Calculated properties

vanadium antimonide (V₅Sb₄) (I4/m), W_V defect (12-fold site), 1 in 15; r2SCAN meta-GGA; substitutional energy: 0.26 eV
SnSb₂Te₄ (R3̄m), Nb_Sb defect, 1 in 8; GGA-PBEsol (remark: doubtful: it includes the strain energy of another functional's geometry); substitutional energy: 0.44 eV
tantalum palladium telluride (Ta₂Pd₉Te) (P4/mmm), vanadium-for-Ta substitution, 1 in 4; HSE06 hybrid DFT; substitutional energy: 0.00 eV
hafnium tungsten titanium carbide (HfWTi₂C₄) (R3̄m), P_C defect (next to 3 Hf and 3 Ti), 1 in 16; r²SCAN+SOC; substitutional energy: 1.19 eV